* Mg2 Pd1 Pt1 (#225): r²SCAN R(450 nm) 55 %, R(550 nm) 65 %, R(633 nm) 69 %, R(650 nm) 70 %
* Cu1 Ga1 Ti1 (#63): r²SCAN R(450 nm) 53 %, R(550 nm) 54 %, R(633 nm) 55 %, R(650 nm) 54 %
* Cu2 Ga2 Hf1 (#139): r²SCAN R(450 nm) 38 %, R(550 nm) 49 %, R(633 nm) 47 %, R(650 nm) 47 %
* Al6 Mg2 Rh1 (#164): r²SCAN R(450 nm) 62 %, R(550 nm) 63 %, R(633 nm) 64 %, R(650 nm) 65 %
* Ir1 Ni1 W2 (#25): r²SCAN R(450 nm) 53 %, R(550 nm) 54 %, R(633 nm) 54 %, R(650 nm) 55 %
* Pd5 Zn3 (#65): r²SCAN R(450 nm) 55 %, R(550 nm) 60 %, R(633 nm) 64 %, R(650 nm) 63 %
* Be12 Mn1 (#139): r²SCAN R(450 nm) 49 %, R(550 nm) 46 %, R(633 nm) 48 %, R(650 nm) 48 %
* B1 Ga1 Ni5 (#123): r²SCAN R(450 nm) 60 %, R(550 nm) 63 %, R(633 nm) 64 %, R(650 nm) 64 %
* ordered YTe<sub>0.75</sub>Se<sub>0.25</sub> (#166): r2SCAN+rVV10 R(450 nm) 13 %, R(550 nm) 29 %, R(633 nm) 52 %, R(650 nm) 57 %
* Au2 Ba2 Bi3 (#12): r2SCAN+rVV10 R(450 nm) 50 %, R(550 nm) 54 %, R(633 nm) 55 %, R(650 nm) 55 %
* Ca1 Ga3 La1 (#63): r²SCAN R(450 nm) 47 %, R(550 nm) 50 %, R(633 nm) 48 %, R(650 nm) 47 %
* Fe5Co (Cmmm): r²SCAN R(450 nm) 51 %, R(550 nm) 52 %, R(633 nm) 54 %, R(650 nm) 55 %
* Ba2Au4Ga3Bi (P-4m2): r²SCAN R(450 nm) 59 %, R(550 nm) 61 %, R(633 nm) 64 %, R(650 nm) 64 %
* B1 Pt4 (#141): r²SCAN R(450 nm) 49 %, R(550 nm) 55 %, R(633 nm) 61 %, R(650 nm) 62 %
* ordered Mg<sub>0.6</sub>Zn<sub>0.4</sub> (#71): r²SCAN R(450 nm) 84 %, R(550 nm) 83 %, R(633 nm) 81 %, R(650 nm) 80 %
* SrAu6Sn2 (P4/mmm): r²SCAN R(450 nm) 65 %, R(550 nm) 66 %, R(633 nm) 57 %, R(650 nm) 56 %